First-principles data

## hexagonal lanthanum sesquioxide [No. 164], Va_La-F_O, charge -3, spin 1/2, on the O site with 4 La at a mean 2.39 Å, about Cs symmetry, nucleus: La with 7 O at 2.33 to 2.70 Å, 3.87 Å from the atom with the most spin, mean of 2 alike
r²SCAN on HSE06 geometries results
remark: hardly checked against measurements for such a metal; the orbital term is left out, and may be large; the isotropic part lacks core polarization
isotropic ¹³⁹La hyperfine coupling a: 16.6 MHz
axial ¹³⁹La hyperfine coupling b (A∥ = a + 2b): -0.32 MHz

## zinc blende ZnS, Be_i, in the lowest-energy configuration along its migration path
PBEsol results
remark: not checked against measurements
relaxation volume (charge +2, Fermi level at the valence band top): 17.2 Å³
relaxation volume (charge +2, Fermi level at the conduction band bottom): 34.6 Å³

## a-InGaZnO (In:Ga:Zn = 1:4:1), Ga atom (bonded to 4 O at 1.78 to 1.87 Å) (the higher in coupling of 2 such), defect-free, melt-quenched sample 5
LAK on r²SCAN geometries results
remark: such values missed their lab check; a learned potential made the glass
quadrupole coupling C_Q of ⁷¹Ga: -20.9 MHz

## BP (F-43m) with Si on 3.12% of the P sites (1.3×10²¹ cm⁻³), periodic array of neutral dopants, at the undoped r2SCAN lattice, no spin-orbit coupling
TASK on r²SCAN geometries results
remark: the same calculation in HSE06 missed its lab check
calculated change in the band gap on doping (between the host-like band edges): -0.091 eV

## amorphous In-Zn oxide (In:Zn = 2:1), In atom (bonded to 6 O; 3.05 Å from the defect) at interstitial H (charge -1; as H on metal; nearest metals In at 2.0 Å, In at 2.1 Å, In at 2.8 Å, In at 3.0 Å and Zn at 3.0 Å)
HSE06 on r²SCAN geometries results
remark: such values missed their lab check, which had only other elements; a learned potential made the glass; usually not the lowest form at this charge; includes a lasting rearrangement of the glass
quadrupole coupling C_Q of ¹¹⁵In: 106 MHz

## HfZrO4 [Pc], La on Hf's site next to Mg on Hf's site, polar orthorhombic phase, Hf and Zr in alternate (001) planes, charge 0, spin 1/2, about C1 symmetry, nucleus: O with 2 Hf at 2.08 to 2.14 Å, 1 O at 2.15 Å and 1 Zr at 2.22 Å, 2.15 Å from the atom with the most spin
HSE06 results
remark: a lower, rearranged state exists
net p spin on the atom (in its PAW sphere): 0.311 electrons

## H2(ads) → 2 H(ads) on Cp-covered Ir(111) (1.2 Cp nm⁻²), slab area 1.61 × 10⁻¹⁴ cm² per cell
harmonic transition-state theory on RPBE//rev-vdW-DF2 results
remark: the saddle is mainly another motion than the bond's breaking
log10 of the forward rate constant in s⁻¹ (200 °C): 10.5
log10 of the forward rate constant in s⁻¹ (300 °C): 10.9
log10 of the forward rate constant in s⁻¹ (400 °C): 11.2
log10 of the backward rate constant in s⁻¹ (300 °C, per site at unit coverages): 6.6
log10 of the reaction probability per collision from the gas (300 °C, if the layer doesn't block it): -2.2

## overall deposition reaction Rh(CH2CHCH2)(CO)2(g) + 3 NH3(g) → Rh(s) + 3 HCN(g) + 2 CO(g) + 11/2 H2(g)
RPBE//rev-vdW-DF2 results
remark: this method missed its lab check, putting depositions too far uphill
electronic reaction energy: 7.32 eV
reaction free energy with each gas at 1 bar (200 °C): 1.99 eV
reaction free energy with each gas at 1 bar (300 °C): 1.15 eV
reaction free energy with each gas at 1 bar (400 °C): 0.30 eV

## amorphous Ga-Zn-O with Ga:Zn = 5:1, 17 O atoms (those within 4 Å of the defect) at an O vacancy holding one H (charge -1; as H on metal; the missing O was bonded to 2 Ga and 1 Zn; nearest metals Ga at 1.4 Å, Ga at 1.8 Å, Zn at 2.8 Å, Ga at 3.2 Å and Ga at 3.3 Å)
r²SCAN results
remark: not checked against measurements; a learned potential made the glass; metals trap two of the electrons; without the cell's charged background, about 0.2 eV higher per unit of positive charge
mean initial-state O 1s binding-energy shift (relative to the same atoms without the defect): -0.14 eV

## aluminum monophosphide [No. 216], [100] tensile deformation with full transverse and shear relaxation
r²SCAN results
remark: past the first instability in r2SCAN
distance between the Al-P neighbours that the load stretches most (at 32.5% tensile strain): 2.581 Å
distance between the Al-P neighbours that the load stretches most (at 35% tensile strain): 2.603 Å
distance between the Al-P neighbours that the load stretches most (at 37.5% tensile strain): 2.618 Å
distance between the Al-P neighbours that the load stretches most (at 40% tensile strain): 2.629 Å

## diamond cubic Si [Fd-3m], Au on Si's site next to interstitial vanadium (V, which isn't a vacancy), charge -1, spin 3/2, about C3v symmetry, nucleus: V with 9 Si at 2.49 to 2.72 Å and 1 Au at 2.61 Å, part of the defect and with the most spin
r²SCAN on HSE06 geometries results
remark: transition-metal guests' couplings missed their lab check; sensitive to the k-mesh; rough, as it's sensitive to the k-mesh; the orbital term is left out, and may be large
isotropic ⁵¹V hyperfine coupling a: 44.5 MHz
axial ⁵¹V hyperfine coupling b (A∥ = a + 2b): -5.54 MHz

## Si(OH)3-OAs(OH)2 + H2F3⁻ reaction in water (Si–O cleavage, cluster model of arsenic-doped oxide), explicit solvation by 3 further H2O, 1 mol dm⁻³ etchant, by an associative mechanism
ωB97M-V/SMD//B3LYP-D4 results
remark: this method missed its lab check; the change with temperature is unreliable
Gibbs energy barrier at 80 °C (largest rise from the reactants or any minimum reached first): 63.6 kJ/mol
log10 of the Eyring rate per bond in s⁻¹ (80 °C, 1 mol/L of etchant): 3.5

## an O vacancy with added N near the interface of amorphous Al2O3 on amorphous InGaZn4O7, 0.2 Å into the amorphous InGaZn4O7 from interface 2
r²SCAN results
remark: one site in one model; a lower structure may be missing; includes a wider rearrangement of the stack; not checked against measurements
binding energy (positive if bound) relative to a free N atom (charge +2 before and after): 3.02 eV
binding energy (positive if bound) relative to a free N atom (Fermi level at the VBM of amorphous InGaZn4O7): 4.13 eV
binding energy (positive if bound) relative to a free N atom (Fermi level at mid-gap of amorphous InGaZn4O7): 3.47 eV

## m-hafnium(IV) oxide, O_i-Ti_Hf, charge +1, spin 1/2, about C1 symmetry, nucleus: Ti with 7 O at 1.88 to 2.28 Å, part of the defect, 2.96 Å from the atom with the most spin
r²SCAN on HSE06 geometries results
net spin on the atom (in its Voronoi cell): -0.006 electrons

## B–N bond cleavage in B(NH2)2–NHB(NH2)2 (cluster model of BN) by aqueous F⁻, explicit solvation by 3 further H2O, 1 mol dm⁻³ etchant, by an associative mechanism
B3LYP-D4/C-PCM results
remark: this method missed its lab check
Gibbs energy rise at 25 °C (between the two points that set ωB97M-V's barrier): 126.0 kJ/mol

## N-segregated Cu(001)/TiN(001) coincidence interface, 0.83 nm² of interface per solute atom, surface cell ratio 13:9, relative rotation 33.7°, residual TiN strain 1.5% / 1.5%
r²SCAN results
remark: not checked against measurements; an idealized interface, with no sites tried inside the TiN
free-surface segregation energy from an interstitial site in bulk Cu (negative if bound) (solute on the Cu fracture surface): -2.36 eV

## zinc-blende GeSi [F-43m], S on Ge's site, ordered model, neutral, 1e20 defects/cm³, 300 K, relaxation-time approximation
HSE06 (partly with r²SCAN force constants) + T-matrix and Boltzmann transport results
remark: the same calculation in r2SCAN missed its lab check; rough, as its electronic state depends on the k-points; the real, disordered material conducts heat much less well; rough, as a distortion around the defect is nearly unstable; the force constants are rough
phonon frequency (below which 50% of the heat is carried): 3.0 THz
phonon mean free path (below which 50% of the heat is carried): 36 nm

## rock salt Zn0.67Mg0.33O with Hf on 4.17% of the cation sites and compensating vacancies on 4.17% of the cation sites, stress-free, one quasi-random Zn28Mg16Hf2O48 cell
r²SCAN+rVV10 results
remark: the same calculation in HSE06 missed its lab check
calculated band gap (counting any defect levels): 2.53 eV

## SiH3SiH2 adsorbed on Ru/Si-terminated CsCl-type RuSi(110) precovered with 14.4 Si per nm², slab area 0.97 × 10⁻¹⁴ cm² per cell
rev-vdW-DF2 results
remark: the surface itself rearranges
net Bader charge on the adsorbate: -0.02 e
work function change on adsorption: 0.12 eV
highest harmonic wavenumber of the adsorbate: 2147 cm-1

## C_O near the a-HfO2/a-InGa3Zn2O8 interface, within non-crystalline HfO2, 0.1 Å from interface no. 1
r²SCAN results
remark: one site in one model; one charge is only metastable; includes a wider rearrangement of the stack; the same calculation in HSE06 missed its lab check
transition level above valence band of amorphous InGa3Zn2O8 (+6/+4): 2.46 eV
transition level above valence band of amorphous InGa3Zn2O8 (+1/0): 2.81 eV
transition level above valence band of amorphous InGa3Zn2O8 (0/-1): 3.02 eV

## amorphous In-Zn oxide (In:Zn = 1:2), Zn atom (bonded to 4 O at 1.92 to 2.03 Å), defect-free, quenched sample 4
LAK on r²SCAN geometries results
remark: such values missed their lab check; a learned potential made the glass
quadrupole coupling C_Q of ⁶⁷Zn: 20.7 MHz

## ruthenium monoaluminide [No. 221], niobium diffusion by exchange with a vacancy, Nb on an Ru site next to an Ru vacancy, the lowest-energy complex having Nb shifted to Al's site, μ limits set by elemental references or spontaneous vacancies, other phases excluded
PBEsol on r²SCAN geometries results
remark: the same calculation in r2SCAN missed its lab check; an upper bound; diffusion in real samples may be far faster
activation energy of diffusion with equilibrium vacancies (Ru-rich): 4.01 eV
activation energy of diffusion with equilibrium vacancies (Al-rich): 2.76 eV

## gaseous BCl2(dmp), name: dichloro(3-dimethylaminopropyl)borane
G0W0@ωB97X-D3(BJ)//ωB97X-D3(BJ) results
remark: not checked against measurements
binding energy of occupied level 19 (counted from the highest, with levels of like energy grouped): 21.6 eV
binding energy of occupied level 20 (counted from the highest, with levels of like energy grouped): 22.7 eV
binding energy of occupied level 21 (counted from the highest, with levels of like energy grouped): 23.8 eV
binding energy of occupied level 22 (counted from the highest, with levels of like energy grouped): 23.9 eV
binding energy of occupied level 23 (counted from the highest, with levels of like energy grouped): 24.9 eV
binding energy of occupied level 24 (counted from the highest, with levels of like energy grouped): 24.9 eV

## (101)-oriented alpha-cristobalite SiO2 with 4.9 Q3 Si-OH surface sites per nm², band of the O-H stretch of weakly hydrogen-bonded OH bonded to Si (the highest in wavenumber of 3 such; 2 modes per cell) at the reacting site after the step Zr-O-H* + HfCl4 → Zr-O-HfCl3* + HCl (earlier: ZrCl4 binds at O-H and loses Cl as HCl, then H2O replaces the grafted group's Cl with OH, releasing HCl (three times)), computational cell 1.6 nm² in area
PBEsol results
remark: not checked against measurements; the product may have lower forms
infrared intensity (per cell, field normal to the surface): 20 km/mol